Calculated properties

With r²SCAN, we obtain for Ba₂IrC₆ in Fm3̄m a density of states within about 0.2 eV of the Fermi level of 0.912 states/eV per atom.
Calculations on Cu₃Al in P6₃/mmc (biaxial ε∥ = -2.25%, (101̄0) plane) with GGA-PBEsol yield a density of states within about 0.2 eV of the Fermi level of 0.306 states/eV per atom, an energy relative to the unstrained cell of 9.882 meV/atom and a mean in-plane stress, positive in tension of -6.118 GPa.
With HSE, we obtain for Hf₂Au₄Cd₃ in P3̄m1 a density of states within about 0.2 eV of the Fermi level of 0.339 states/eV per atom.
With PBEsol+SOC, we obtain for LiFe₃C in Pm3̄m a density of states within about 0.2 eV of the Fermi level of 0.785 states/eV per atom, a largest spin moment on one atom of 1.748 μB and a largest orbital moment on one atom, in size of 0.074 μB.
Calculations on LaPdGa₂Si in I4mm with GGA-PBEsol yield a density of states within about 0.2 eV of the Fermi level of 0.329 states/eV per atom.
Calculations on MgSn₂HgSe₄ in P2/m with MS-B86bl yield a density of states within about 0.2 eV of the Fermi level of 0.219 states/eV per atom.
With TPSS, we obtain for NbTe in P63/mmc (+2% biaxial strain in the (11-20) plane, other dimensions held) a density of states within about 0.2 eV of the Fermi level of 0.527 states/eV per atom and a mean Fermi velocity of 3.639 10⁵ m/s.
Calculations on Nb5Mo in P4/mmm (+5.4% shear strain between [001] and [110]) with OFR2 yield a density of states within about 0.2 eV of the Fermi level of 1.165 states/eV per atom, an energy relative to the unstrained cell of 4.462 meV/atom and a shear stress of 1.585 GPa.
Calculations on Ca₂Ir₃As₄ in P4mm (in the unit cell of Ca₂Co₃As₄) with PBEsol+SOC yield a density of states within about 0.2 eV of the Fermi level of 0.396 states/eV per atom.
With rMS-RPBEl, we obtain for Y₂Al₃ in Cmcm (in the unit cell of Y₂Ga₃) a density of states within about 0.2 eV of the Fermi level of 0.673 states/eV per atom.
With GGA-PBEsol, we obtain for CoZn₃ in I4/mmm (in the unit cell of CoNi₃) a density of states within about 0.2 eV of the Fermi level of 0.433 states/eV per atom, a mean Fermi velocity of 5.084 10⁵ m/s and a largest spin moment on one atom of 0.000 μB.
Calculations on Ge₂Te₂Se in Cmc2₁ with r²SCAN yield a density of states within about 0.2 eV of the Fermi level of 0.511 states/eV per atom.